monoclinic Y3Ru3Ga8 in C2/m, #12, neutral Ga_Ru center (6-fold site), 28-atom cell, from the pure elements
functional: PET-OMAD-S (machine-learned potential)
ΔEf: 0.02 eV

orthorhombic KHg2AlS4 in I222, #23, neutral Vac_K center, 32-atom cell, from the pure elements
functional: mBEEF
remark: doubtful: it includes the strain energy of another functional's geometry
ΔEf: 4.46 eV

tetragonal AuAgIn in I4mm, #107, neutral Vac_In center, 27-atom cell, from the pure elements
functional: r²SCAN+D3(BJ)
ΔEf: 0.81 eV

tetragonal Ca2Ir3PdGe4 in P-4m2, #115, neutral O_i center, 30-atom cell, from the pure elements
functional: SevenNet-l3i5 (machine-learned potential)
ΔEf: -1.48 eV

orthorhombic Sc2IrCrO8 in Cmmm, #65, neutral Vac_O center (next to 1 Ir and 2 Sc), 24-atom cell, from the pure elements
functional: DFT-PBEsol
remark: doubtful: the cell isn't fully relaxed
ΔEf: 3.37 eV

PtGaSi in P4/nmm, neutral Pt-on-Si antisite, 24-atom cell, from the pure elements
functional: MACE-MPA-0 (machine-learned potential)
ΔEf: 0.45 eV

Hf4ZnN2S in P-6m2, neutral N interstitial, 32-atom cell, from the pure elements
functional: DFT (LDA)
remark: doubtful: it includes the strain energy of another functional's geometry
ΔEf: -1.53 eV

orthorhombic MgPb3S2Se2 in Pmm2, #25, neutral Vac_Se center (site 1 of 2), 32-atom cell, from the pure elements
functional: DFT-r2SCAN
ΔEf: 2.48 eV